DFT results

We ran rVV10 on HgGaBr4 [P-1, triclinic] (at 3 GPa) and found that its wavenumber of the lowest-lying optical phonon at the Brillouin zone centre (negative if imaginary) is 24.39 cm-1. When Ga3Al2P3Sb2 [Imm2, orthorhombic] is calculated with r²SCAN, the wavenumber of the lowest-lying optical phonon at the Brillouin zone centre (negative if imaginary) is 55.32 cm-1. When Pb3FeNb2O9 [P-3m1] (on the lattice of Ba3FeNb2O9) is calculated with MACE-MPA-0 (machine-learned potential), the wavenumber of the lowest-lying optical phonon at the Brillouin zone centre (negative if imaginary) is -111.5 cm-1. We ran r²SCAN on RhPdO2 [R-3m, rhombohedral] (-2% uniaxial strain along [11-20]) and found that its wavenumber of the lowest-lying optical phonon at the Brillouin zone centre (negative if imaginary) is 142.2 cm-1. We ran r²SCAN+D3(BJ) on TeSe2 [C2, monoclinic] (+1.6% uniaxial strain along [010]) and found that its wavenumber of the lowest-lying optical phonon at the Brillouin zone centre (negative if imaginary) is 101.7 cm-1. We ran GGA-PBEsol on Fr3CsPt2H4 [Amm2, orthorhombic] (+3% biaxial strain in the (100) plane, other dimensions held) and found that its wavenumber of the lowest-lying optical phonon at the Brillouin zone centre (negative if imaginary) is 14.31 cm-1. We ran HSE on BaScPdCd [R3m, rhombohedral] and found that its wavenumber of the lowest-lying optical phonon at the Brillouin zone centre (negative if imaginary) is 64.67 cm-1. We ran PET-OMat-S (machine-learned potential) on WC-type tantalum(IV) carbide (+1.12% shear strain between [11-20] and [1-100]) and found that its wavenumber of the lowest-lying optical phonon at the Brillouin zone centre (negative if imaginary) is 413.1 cm-1. When TaWRu3Co3 [P4mm, tetragonal] is calculated with SevenNet-0 (machine-learned potential), the wavenumber of the lowest-lying optical phonon at the Brillouin zone centre (negative if imaginary) is 85.11 cm-1. When D022 VPd3 [I4/mmm] (+3% shear strain between [100] and [001]) is calculated with GGA-PBEsol, the wavenumber of the lowest-lying optical phonon at the Brillouin zone centre (negative if imaginary) is 145.5 cm-1. We ran GGA-PBEsol on Fe8Co2InSn [I4/mmm, tetragonal] and found that its wavenumber of the lowest-lying optical phonon at the Brillouin zone centre (negative if imaginary) is 113.7 cm-1. When Ti2Pd2GeSi [R3m] (+2.4% biaxial strain in the (0001) plane, other dimensions held) is calculated with GGA-PBEsol, the wavenumber of the lowest-lying optical phonon at the Brillouin zone centre (negative if imaginary) is 60.50 cm-1. When InGa3Al2N6 [Cm, monoclinic] is calculated with PET-OMAD-S (machine-learned potential), the wavenumber of the lowest-lying optical phonon at the Brillouin zone centre (negative if imaginary) is 92.15 cm-1. When SnB2TiS6 [R-3, rhombohedral] is calculated with GGA-PBEsol, the wavenumber of the lowest-lying optical phonon at the Brillouin zone centre (negative if imaginary) is 42.13 cm-1. We ran MEAM (force field) on C15 TiCo2 [Fd-3m, cubic] and found that its wavenumber of the lowest-lying optical phonon at the Brillouin zone centre (negative if imaginary) is 94.29 cm-1. We ran r²SCAN on GaAl5P6 [P-4m2] and found that its wavenumber of the lowest-lying optical phonon at the Brillouin zone centre (negative if imaginary) is 89.22 cm-1, its Tr(κ_L)/3 at 300 K is 52.20 W/mK, its in-plane (⊥ c) lattice thermal conductivity at 300 K is 60.78 W/mK, its lattice thermal conductivity parallel to c (300 K) is 35.04 W/mK and its directionally averaged lattice thermal conductivity at 300 K without isotope scattering is 52.87 W/mK. When Pt3In4 [Cmmm, orthorhombic] is calculated with PET-OMAD-S (machine-learned potential), the wavenumber of the lowest-lying optical phonon at the Brillouin zone centre (negative if imaginary) is 46.61 cm-1. When ordered Ga0.25Al0.75As [P3m1, trigonal] is calculated with PET-OMAD-S (machine-learned potential), the wavenumber of the lowest-lying optical phonon at the Brillouin zone centre (negative if imaginary) is 49.37 cm-1. We ran GGA-PBEsol on K3YNb2O8 [P-3m1] and found that its wavenumber of the lowest-lying optical phonon at the Brillouin zone centre (negative if imaginary) is -30.84 cm-1, its ε_∞ (isotropic average) is 3.269, its mean long-wavelength refractive index is 1.808 and its signed birefringence (n_ε − n_ω) is 0.033. We ran HSE on Y2ZnTiO6 [R-3, rhombohedral] and found that its wavenumber of the lowest-lying optical phonon at the Brillouin zone centre (negative if imaginary) is 69.23 cm-1. We ran PET-OMat-S (machine-learned potential) on InSnSb [F-43m, cubic] and found that its wavenumber of the lowest-lying optical phonon at the Brillouin zone centre (negative if imaginary) is 76.47 cm-1. We ran r²SCAN on PdPt2As2 [R-3m, rhombohedral] and found that its wavenumber of the lowest-lying optical phonon at the Brillouin zone centre (negative if imaginary) is 38.25 cm-1. When Nb3B4 [Immm, orthorhombic] (-1.6% biaxial strain in the (100) plane) is calculated with MACE-MPA-0 (machine-learned potential), the wavenumber of the lowest-lying optical phonon at the Brillouin zone centre (negative if imaginary) is 196.8 cm-1. We ran MACE-MPA-0 (machine-learned potential) on ordered W0.25Mo0.75N [Pmm2, orthorhombic] and found that its wavenumber of the lowest-lying optical phonon at the Brillouin zone centre (negative if imaginary) is 142.0 cm-1. We ran GGA-PBEsol on Pb3Sn2S2Se3 [R3m] and found that its wavenumber of the lowest-lying optical phonon at the Brillouin zone centre (negative if imaginary) is 34.87 cm-1. We ran DFT-LDA on Ag2TeI6 [R-3, rhombohedral] and found that its wavenumber of the lowest-lying optical phonon at the Brillouin zone centre (negative if imaginary) is 27.71 cm-1. We ran r²SCAN on Cd6S5Se [P3m1, trigonal] and found that its wavenumber of the lowest-lying optical phonon at the Brillouin zone centre (negative if imaginary) is 23.67 cm-1, its Tr(κ_L)/3 at 300 K is 7.501 W/mK, its in-plane (⊥ c) lattice thermal conductivity at 300 K is 8.158 W/mK and its directionally averaged lattice thermal conductivity at 300 K without isotope scattering is 7.755 W/mK. When SrCuO6I [P312, trigonal] (+1.5% uniaxial strain along [1-100]) is calculated with SevenNet-0+D3(BJ) (machine-learned potential), the wavenumber of the lowest-lying optical phonon at the Brillouin zone centre (negative if imaginary) is 105.8 cm-1. When Pt4Sb [I4/m, tetragonal] is calculated with r²SCAN, the wavenumber of the lowest-lying optical phonon at the Brillouin zone centre (negative if imaginary) is 63.42 cm-1. We ran GGA-PBEsol on BeZn4S5 [I-4m2, tetragonal] (+2.4% biaxial strain in the (001) plane, other dimensions held) and found that its wavenumber of the lowest-lying optical phonon at the Brillouin zone centre (negative if imaginary) is 71.75 cm-1, its ε_∞ (isotropic average) is 5.946, its mean long-wavelength refractive index is 2.438 and its signed birefringence (n_ε − n_ω) is -0.008. When CdZn4Se4Te [R3m, rhombohedral] (+1.6% biaxial strain in the (11-20) plane) is calculated with SevenNet-l3i5 (machine-learned potential), the wavenumber of the lowest-lying optical phonon at the Brillouin zone centre (negative if imaginary) is 24.44 cm-1. When lead diselenide [I4/mcm, tetragonal] (+1.5% uniaxial strain along [100]) is calculated with DFT-LDA, the wavenumber of the lowest-lying optical phonon at the Brillouin zone centre (negative if imaginary) is -48.93 cm-1.